α-cristobalite SiO2(101) with 4.9 single silanols per nm², band of the N-C stretch of CH2 bonded to C and N (mixed with the rock of CH3 bonded to C; the lower in wavenumber of 2 such; one mode per cell) at the reacting site after the step O-H* + Hf(NEtMe)4 → O-Hf(NEtMe)3* + HNEtMe, 1.6 nm² cell by r²SCAN+rVV10 (remark: such values missed their lab check in r2SCAN+rVV10; the product may have lower forms) => harmonic wavenumber 866 cm-1
clean 2×1-reconstructed Si(001) surface, band of the umbrella of SiH3 bonded to Si (mixed with the wag of SiH2 bonded to C and Si; one mode per cell) at the reacting site after the step Si2H6(g) → Si2H5* + H* (at the two atoms of one dimer (bare Si and bare C)), cell covering 2.4 square nanometres by rev-vdW-DF2 (remark: the product may have lower forms) => harmonic wavenumber 831 cm-1
(0001)-oriented β-Si3N4 with 6.0 NH2 and 6.0 NH surface species per nm², band of the skeletal bend at C bonded to Mo and O (mixed with the skeletal bend at Mo bonded to five C and N; the lower in wavenumber of 2 such; one mode per cell) at the reacting site after the step Mo(CO)6 → Mo(CO)5* + CO, cell covering 1.5 square nanometres by rev-vdW-DF2 (remark: such values missed their lab check in r2SCAN+rVV10; the product may have lower forms) => harmonic wavenumber 472 cm-1